DFT results

monoclinic Mg3BeO4 (No. 8); PBE (remark: doubtful: the cell and its end members may not have kept one structure); enthalpy of mixing ΔH_mix from the P63mc end members BeO and MgO 105.7 meV per atom